8H-SiC, +3.6% shear deformation between [11-20] and [1-100]
functional: CAM-B3LYP
computed minimum direct band gap: 7.047 eV
median optical transition energy: 12.06 eV
experiment: unstrained SiC (3C, F-43m): smallest direct gap = 6.0 eV (298 K)